Simulation summary

initially bare Ru(10-10), after adsorbing 1.1 F per nm², reaction HF(g) → F(surface) + 1/2 H2(g), 0.92 nm² cell; rev-vdW-DF2//r2SCAN+rVV10 (remark: r2SCAN+rVV10 missed its lab check; r2SCAN+rVV10's magnetism here may be an artefact); integral reaction energy at this coverage, averaged from zero coverage -0.65 eV
TaN (P-6m2), Be diffusion by exchange with a vacancy, substitutional on the N site, paired with V_N; PBEsol on r2SCAN geometries (remark: not checked against measurements; activation energies built on it missed their lab check); migration energy in the (001) plane 3.49 eV; upper bound on the 3D migration barrier 5.80 eV; peak energy of the highest impurity–vacancy exchange step, measured from the most strongly bound impurity–vacancy pair 0.79 eV
amorphous In-Ga-Zn oxide (In:Ga:Zn = 1:4:1), O atom (bonded to 3 Ga at 1.83 to 1.93 Å), defect-free, quenched sample 7; HSE06 on r2SCAN geometries (remark: such values missed their lab check; a learned potential made the glass); C_Q (e²qQ/h) of ¹⁷O 6.29 MHz
a-InGaO (In:Ga = 1:2), defect-free; DFT-r2SCAN (remark: such values missed their lab check; a learned potential made the glass); site- and sample-averaged magnitude of the quadrupolar coupling C_Q for ¹⁷O (8 quenched samples) 4.50 MHz; minimum over 8 quenched structures of the average absolute quadrupolar coupling C_Q for ¹⁷O 4.30 MHz; maximum over 8 quenched structures of the average absolute quadrupolar coupling C_Q for ¹⁷O 4.81 MHz; 1σ spread of the average magnitude of the ¹⁷O nuclear quadrupole coupling constant (C_Q) over 8 quenched structures 0.17 MHz; mean size of the quadrupole coupling C_Q of ⁷¹Ga, mean over 8 quenched samples 17.0 MHz; average magnitude of the ⁷¹Ga quadrupole coupling constant C_Q, minimum of 8 quenched samples 15.9 MHz